{"compound": "alpha-Al2O3", "space_group": "R-3c", "system": "Cr on Al's site, in its lowest form at each charge", "method": "r2SCAN", "remark": "the supercell may bias an open shell's anisotropy; not checked against measurements", "strain derivative of the defect formation energy, dE_f/dε, for biaxial tension in the (001) plane, q = -1, EF at the VBM [meV/%]": -293, "dE_f/dε for uniaxial stress ∥ [100] (ε > 0 in tension, q = -1, EF = E_VBM, min. over orientations) [meV/%]": -128, "maximum strain derivative of the defect formation energy over orientations, uniaxial tension along [100], charge state -1, Fermi level at the VBM [meV/%]": -80}
{"compound": "monoclinic HfO2", "space_group": "P21/c", "system": "N on O's site, in its lowest form at each charge", "method": "HSE06", "remark": "the supercell may bias an open shell's anisotropy; not checked against measurements", "strain derivative of the defect formation energy, dE_f/dε, for biaxial tension in the (001) plane, q = +2, EF at the VBM [meV/%]": -21, "dE_f/dε (uniaxial stress ∥ [100], tensile ε > 0, q = +2, EF = E_VBM) [meV/%]": 16}